First-principles data

crystal  space group  functional  remark  mixing energy relative to PtNiGa and PtCoGa in the C2/m structure [meV per atom]
Pt4Co3NiGa4  P-1, #2  HSE06 hybrid DFT  doubtful: it includes the strain energy of another functional's geometry  -9.461